First-principles data

Formula & System & Functional & Remark & Gain in potential energy (at 133.2 fs) [eV] & Gain in potential energy (at 176.1 fs) [eV] \\
\hline
adsorbate-free monoclinic HfO2(-111) & one impact of a neutral 50 eV Ar atom, polar angle 75° from the surface normal, flight line 1.67 Å from Hf 0.9 Å down from the top and 1.94 Å from O 0.4 Å down from the top, slab temperature 0 K, depth = distance below the highest host atom, negative if above & r2SCAN molecular dynamics & one trajectory, not a mean & 1.63 & 1.63 \\